Formula  System  Functional  Remark  Result
elementary step HCN* → CH* + N* at the Co/Si-terminated (110) surface of CoSi2  -  harmonic transition-state theory on r²SCAN+rVV10//rev-vdW-DF2  the same calculation in rev-vdW-DF2 missed its lab check on barriers  log10 of the forward rate constant in s⁻¹ (200 °C) 1.6; log10 of the forward rate constant in s⁻¹ (300 °C) 3.6; log10 of the forward rate constant in s⁻¹ (400 °C) 5.0; log10 of the backward rate constant in s⁻¹ (300 °C, per site at unit coverages) 0.0; log10 of the reaction probability per collision from the gas (300 °C) 0.0
dissociation AlH(Me-amd)* → AlH* + Me-amd* on the Al/Co-terminated CoAl(110) surface  Me-amd: N,N'-dimethylacetamidinate  harmonic transition-state theory on rev-vdW-DF2  this method missed its lab check on barriers  log10 of the forward rate constant in s⁻¹ (200 °C) -2.3; log10 of the forward rate constant in s⁻¹ (300 °C) -0.1; log10 of the forward rate constant in s⁻¹ (400 °C) 1.5; log10 of the backward rate constant in s⁻¹ (300 °C, per site at unit coverages) 8.5
the reaction Al(acac)I2* → Al(acac)I* + I* on Al/Rh-terminated RhAl(110)  acac: acetylacetonate  harmonic transition-state theory on r²SCAN+rVV10//rev-vdW-DF2  the same calculation in rev-vdW-DF2 missed its lab check on barriers; an adsorbate has partly split; the barrier may be too low, as DFT didn't follow the whole path  log10 of the forward rate constant in s⁻¹ (200 °C) 10.3; log10 of the forward rate constant in s⁻¹ (300 °C) 10.6; log10 of the forward rate constant in s⁻¹ (400 °C) 10.9
AlClF2_ad → AlClF_ad + F_ad on Al-terminated γ-TiAl (110)  -  harmonic transition-state theory on r²SCAN+rVV10//rev-vdW-DF2  the same calculation in rev-vdW-DF2 missed its lab check on barriers; the slab's lower magnetic state isn't used  log10 of the forward rate constant in s⁻¹ (200 °C) 4.5; log10 of the forward rate constant in s⁻¹ (300 °C) 6.0; log10 of the forward rate constant in s⁻¹ (400 °C) 7.1; log10 of the backward rate constant in s⁻¹ (300 °C, per site at unit coverages) 10.4; log10 of the reaction probability per collision from the gas (300 °C) 0.0
reaction Ir(Me-amd)* → Ir(CH3NC(CH3)NCH2)* + H* on Ir(111)  Me-amd: N,N'-dimethylacetamidinate  harmonic transition-state theory on rev-vdW-DF2  this method missed its lab check on barriers  log10 of the forward rate constant in s⁻¹ (200 °C) 4.0; log10 of the forward rate constant in s⁻¹ (300 °C) 5.3; log10 of the forward rate constant in s⁻¹ (400 °C) 6.2; log10 of the backward rate constant in s⁻¹ (300 °C, per site at unit coverages) 3.9
reaction CH2CHCH2* → CH2CH* + CH2* on Si-terminated PtSi(011) (axes b < a < c)  -  harmonic transition-state theory on rev-vdW-DF2  this method missed its lab check on barriers  log10 of the forward rate constant in s⁻¹ (200 °C) -7.3; log10 of the forward rate constant in s⁻¹ (300 °C) -3.5; log10 of the forward rate constant in s⁻¹ (400 °C) -0.8; log10 of the backward rate constant in s⁻¹ (300 °C, per site at unit coverages) 2.0
reaction Ti(CH3)(Cp)* → Ti(Cp)* + CH3* on Al-terminated Al3Ti(110)  -  harmonic transition-state theory on RPBE//rev-vdW-DF2  -  log10 of the forward rate constant in s⁻¹ (200 °C) 11.3; log10 of the forward rate constant in s⁻¹ (300 °C) 11.5; log10 of the forward rate constant in s⁻¹ (400 °C) 11.7; log10 of the backward rate constant in s⁻¹ (300 °C, per site at unit coverages) 6.0
Al(N(CH3)2)3Br* → Al(N(CH3)2)2Br* + N(CH3)2* on the Al/Sc-terminated Al3Sc(111) surface  -  harmonic transition-state theory on optB88-vdW//rev-vdW-DF2  the same calculation in rev-vdW-DF2 missed its lab check on barriers  log10 of the forward rate constant in s⁻¹ (200 °C) 6.4; log10 of the forward rate constant in s⁻¹ (300 °C) 7.7; log10 of the forward rate constant in s⁻¹ (400 °C) 8.6; log10 of the backward rate constant in s⁻¹ (300 °C, per site at unit coverages) 5.7
Langmuir–Hinshelwood step Al(CH3)2* + WO2Cl2* → Al(CH3)2Cl* + WO2Cl* on W(110)  -  harmonic transition-state theory on r²SCAN+rVV10//rev-vdW-DF2  the same calculation in rev-vdW-DF2 missed its lab check on barriers; a pose with a barely broken bond is lower; only an estimate, as no saddle converged  log10 of the forward rate constant in s⁻¹ (200 °C, per site at unit coverages) 11.0; log10 of the forward rate constant in s⁻¹ (300 °C, per site at unit coverages) 11.2; log10 of the forward rate constant in s⁻¹ (400 °C, per site at unit coverages) 11.3
the reaction RuH2(PF3)2* → RuH2(PF3)* + PF3* on Ru(0001)  -  harmonic transition-state theory on r²SCAN+rVV10//rev-vdW-DF2  the same calculation in rev-vdW-DF2 missed its lab check on barriers; a ligand is bound by another atom than usual; an earlier saddle may be higher  log10 of the forward rate constant in s⁻¹ (200 °C) 8.3; log10 of the forward rate constant in s⁻¹ (300 °C) 9.1; log10 of the forward rate constant in s⁻¹ (400 °C) 9.7
surface reaction TiNI3(ads) + H(ads) → TiNI2(ads) + HI(ads) on N/Ti-terminated TiN(100)  -  harmonic transition-state theory on RPBE//rev-vdW-DF2  -  log10 of the forward rate constant in s⁻¹ (200 °C, per site at unit coverages) -2.3; log10 of the forward rate constant in s⁻¹ (300 °C, per site at unit coverages) 0.4; log10 of the forward rate constant in s⁻¹ (400 °C, per site at unit coverages) 2.4; log10 of the backward rate constant in s⁻¹ (300 °C, per site at unit coverages) 9.1
the reaction CCCCC* → CCCC* + C* on Co/Si-terminated CoSi(100)  -  harmonic transition-state theory on optB88-vdW//rev-vdW-DF2  the same calculation in rev-vdW-DF2 missed its lab check on barriers; the saddle has no imaginary mode on a rigid slab; the barrier may be too low, as DFT didn't follow the whole path  log10 of the forward rate constant in s⁻¹ (200 °C) -3.0; log10 of the forward rate constant in s⁻¹ (300 °C) -0.2; log10 of the forward rate constant in s⁻¹ (400 °C) 1.7
surface reaction MoO2Br2_ad → MoO2Br_ad + Br_ad on Si-terminated MoSi2(112) (tetragonal phase) in the presence of 12.1 coadsorbed O per nm²  supercell area of 1.24 nm²  harmonic transition-state theory on rev-vdW-DF2  this method missed its lab check on clean surfaces' barriers; the surface itself rearranges; the layer rearranges into a higher form than its reference, and a lower one may exist; it may split as it lands; the layer has a lower arrangement that the search missed; may include a further rebuilding of the surface  log10 of the forward rate constant in s⁻¹ (200 °C) -10.4; log10 of the forward rate constant in s⁻¹ (300 °C) -6.8; log10 of the forward rate constant in s⁻¹ (400 °C) -4.3
dissociation step Mo(NH)Br(ad) → MoBr(ad) + NH(ad) on β-Mo2N(001) with mixed Mo/N termination  -  harmonic transition-state theory on r²SCAN+rVV10//rev-vdW-DF2  the same calculation in rev-vdW-DF2 missed its lab check on barriers; the surface itself rearranges; a much lower path may exist  log10 of the forward rate constant in s⁻¹ (200 °C) -1.0; log10 of the forward rate constant in s⁻¹ (300 °C) 1.4; log10 of the forward rate constant in s⁻¹ (400 °C) 3.1; log10 of the backward rate constant in s⁻¹ (300 °C, per site at unit coverages) 7.0
H loss from cyclo[CH2CH2CH2CH2CH2CH2]* to the surface, giving cyclo[CH2CH2CH2CH2CH2CH]* + H*, on Rh(111)  -  harmonic transition-state theory on r²SCAN+rVV10//rev-vdW-DF2  the same calculation in rev-vdW-DF2 missed its lab check on barriers; the slab's lower magnetic state isn't used  log10 of the forward rate constant in s⁻¹ (200 °C) 7.3; log10 of the forward rate constant in s⁻¹ (300 °C) 8.3; log10 of the forward rate constant in s⁻¹ (400 °C) 9.0; log10 of the backward rate constant in s⁻¹ (300 °C, per site at unit coverages) 7.2; log10 of the reaction probability per collision from the gas (300 °C) 0.0
CHCHCCHC* → CHCCHC* + CH* on Ni(111)  -  harmonic transition-state theory on RPBE//rev-vdW-DF2  the barrier may be too low, as DFT didn't follow the whole path  log10 of the forward rate constant in s⁻¹ (200 °C) 0.2; log10 of the forward rate constant in s⁻¹ (300 °C) 2.5; log10 of the forward rate constant in s⁻¹ (400 °C) 4.1; log10 of the backward rate constant in s⁻¹ (300 °C, per site at unit coverages) 3.5